PBEsol on r²SCAN geometries gives one impact of a neutral 25 eV Ar atom on β-Si3N4(0001) with 6.0 NH2 and 6.0 NH per nm², after adding 2.7 HCl per nm² (incident along the normal, aimed at a point 0.1 Å from the highest Si atom, on a line that passes 1.66 Å from H 4.3 Å above the top and 1.73 Å from N 3.3 Å above the top, slab at 0 K, at the moment of the greatest force on the projectile) (remark: not checked against measurements; one trajectory, not a mean) a potential energy with respect to the substrate at rest and the projectile at infinite separation of 7.72 eV.